DFT results

When Ga2PdLi in No. 225 (structure optimized with r2SCAN) is calculated with r2SCAN + SOC, the Sharvin conductance per unit area through the (001) plane is 0.633 ×10¹⁵ S/m², the Sharvin conductance per unit area through the (110) plane is 0.644 ×10¹⁵ S/m² and the Sharvin conductance per unit area through the (111) plane is 0.672 ×10¹⁵ S/m².
When an O atom (bonded to 3 In and 1 Ga; to 2 In and 1 Ga without the defect; 3.46 Å from the defect) at interstitial H (charge -1; as H on metal; nearest metals In at 1.8 Å, In at 2.0 Å, Ga at 3.3 Å, Ga at 3.4 Å and Ga at 3.5 Å) in amorphous In-Ga oxide (In:Ga = 3:1) is calculated with r²SCAN (remark: such values missed their lab check; a learned potential made the glass; usually not the lowest form at this charge; includes a lasting rearrangement of the glass), the C_Q(¹⁷O) is 2.39 MHz and the quadrupolar asymmetry parameter η_Q is 0.55.
When AlTi4N3 in P63/mmc (r2SCAN structure) is calculated with r2SCAN + Boltzmann transport with a constant mean free path (remark: this method missed its lab check; a component's sign depends on the scattering that is assumed; the bands' parts of the mean Hall coefficient nearly cancel, so unequal scattering could change even its sign), the ordinary R_H at 295 K (H ∥ a, low-field limit, negative if electron-like) is 4.87 ×10⁻¹⁰ m³/C, the normal Hall coefficient at 295 K in a weak magnetic field parallel to c (negative for n-type conduction) is -20.6 ×10⁻¹⁰ m³/C and the ordinary Hall coefficient R_0 in the weak-field limit at 295 K, averaged over directions (negative for electron-like carriers) is -3.63 ×10⁻¹⁰ m³/C.
When the etch step (*Ge)GeF3 + HF(g) → *GeH + GeF4(g) (HF breaking the last Ge-Ge back bond; once the site has reacted with 2 HF) on (100) germanium with a 2×1 dimer reconstruction and every dimer atom singly H-terminated (1.28 nm² surface cell) is calculated with r2SCAN+rVV10, the Ge-F distance at the transition state (a bond that the reaction forms) is 1.96 Å, the Ge-H distance at the transition state (a bond that the reaction forms) is 1.80 Å, the scissile F–H bond length in the transition structure is 1.29 angstrom, the TS bond distance of the Ge–Ge bond cleaved in the reaction is 2.80 angstrom and the lower bound on the imaginary frequency of the transition state is 1061 cm^-1.
When aqueous-phase scission of the indium–nitrogen bond in In(OH)2(H2O)-NH2 (a molecular model for InN) by HBr (pathway with the new ligand coordinating to the metal first, 3 additional explicit waters, preformed etchant complex at 1 mol/L) is calculated with r2SCAN-D4/SMD//B3LYP-D4 (remark: this method missed its lab check; the change with temperature is unreliable; the metal has fewer neighbors than in many solids, so may react far more easily than its film; the metal may hold too few waters; ωB97M-V's barriers on metals are below measured ones), the log10 of the Eyring rate constant per bond (s⁻¹) at 80 °C and 1 M preassociated etchant is 7.1.
When Fe2 cluster adsorbed on graphene (no reaction with the surface) is calculated with r2SCAN+rVV10 (remark: this method missed its lab check), the energy of the heaped or upright form less the flat-lying form is -0.04 eV.
When F replacing O in GaInZnO4 in No. 160 (ordered cell, site: O (nearest neighbors 1 Ga, 3 Zn), charge state: +1, defect conc.: 1e20 cm^-3, carrier scattering excluded, directional avg.) is calculated with HSE06 (partly with r2SCAN force constants) + T-matrix and Boltzmann transport (remark: the same calculation in r2SCAN missed its lab check on dopants that give free carriers; the defect's scattering is probably a little low; the real, disordered material conducts heat much less well; probably a little high, from the phonon mesh), the relative reduction in κ_ph (300 K) is 14 % and the increase in thermal resistivity at 300 K is 6.2 m K/kW.
We ran PW6B95-D3(BJ)//ωB97X-D3(BJ) on the reactant-side complex (HfCl4 + Si(NH2)4 → Hf(NH2)Cl3 + SiCl(NH2)3, gas phase) (singlet; second reactant: a molecular model of an amino group; surface modeled: silicon nitride) (remark: not checked against measurements) and found that its enthalpy minus the summed enthalpies of the isolated reactants, all at 298 K is -157.5 kJ/mol.
We ran vdW-DF2 on GaCl3 on the bare molybdenum (110) surface (coverage 0.89 per nm², reacted: split into Ga (on Mo) and 3 × Cl (on Mo), 3 Ga-Cl bonds opened) (remark: the same calculation in r2SCAN+rVV10 missed its lab check; counts from the monomer, though the vapour can be largely dimers) and found that its E_ads for reactive adsorption from the gas phase (negative if exothermic) is -4.58 eV.
When B replacing Al in zinc-blende AlAs in No. 216 is calculated with r2SCAN with HSE06 band edges, the sole stable charge state is 0.00 e.
We ran RPBE//rev-vdW-DF2 on surface decomposition of CH3Cl* to CH3* + Cl* on the Si termination of TiSi2(111) in the C54 phase and found that its transition-state level on the energy profile, with the gas-phase reactant as zero is 1.16 eV.
When an O atom (of a hydroxyl; neighbours Ga at 1.96 Å (which has 4 O), In at 2.27 Å (6 O), In at 2.30 Å (6 O); H at 1.001 Å; 1.0 Å from the defect) at interstitial H (charge +1; as a hydroxyl; nearest metals Zn at 2.4 Å, In at 2.6 Å, Ga at 2.6 Å, In at 2.8 Å and In at 3.1 Å) in amorphous 5:1:3 indium-gallium-zinc oxide is calculated with HSE06 ΔSCF on r2SCAN geometries (remark: a learned potential made the glass; without the cell's charged background, about 0.2 eV higher per unit of positive charge), the E_B(O 1s) − ⟨E_B(O 1s, defect-free film)⟩ is 1.68 eV.